Calculated properties

According to vdW-DF3-opt1, MgVGe (space group P4/nmm, #129) has a mean density of states in a window of roughly ±0.2 eV centred on E_F of 0.533 states/eV per atom.
At the PBEsol+D3(BJ) level, Ga2AlB3N2Sb4 (space group Cm, #8) (keeping the Ga2AlB3N2As4 lattice) shows a mean density of states in a window of roughly ±0.4 eV centred on E_F of 0.317 states/eV per atom.
At the PBEsol+DMFT level, Sr2PdO4 (space group Cmmm, #65) shows a largest paramagnetic-state d-shell local moment at long times of 0.000 μB and a largest instantaneous d-shell moment m_inst of 1.113 μB.
At the BEEF-vdW level, Mg2Be3S2Se3 (space group R3m) shows a volume of 19.8 A^3/atom.
According to DFT (PBEsol), CaGeAs2 (space group I-42d, #122) (remark: without LO-TO splitting) has a highest phonon wavenumber at q = 0 (without LO–TO splitting) of 284 cm⁻¹.
At the r2SCAN meta-GGA level, BaLaGa4 (space group P6/mmm, #191) shows a formation enthalpy of -0.70 eV per atom.
At the r²SCAN+SOC level, La3YO (space group Pm-3m, #221) (at 2 GPa) shows a volume of 27.0 A^3/atom.
At the DFT-LDA level, SrHgSn (space group P63mc, #186) (remark: doubtful: it includes the strain energy of another functional's geometry) shows a formation enthalpy of -0.67 eV per atom.
At the HSE06 hybrid DFT level, MgZnTe2 (space group I-42d) shows a calculated direct gap E_g,dir of 2.696 eV.
According to PET-OMAD-S (machine-learned potential), ordered Ge0.75Sn0.25 (space group P3m1, #156) has a volume of 25.6 A^3/atom.
According to HLE17, YCrF6 (space group R-3, #148) (under biaxial strain of -3% in the (0001) plane) has a magnetic moment per atom of 0.38 μ_B/atom.
According to r2SCAN meta-GGA, CoPt4Ni (space group P4/mmm, #123) (uniaxial strain ε = +0.75% along [100]) has a volume of 14.0 A^3/atom.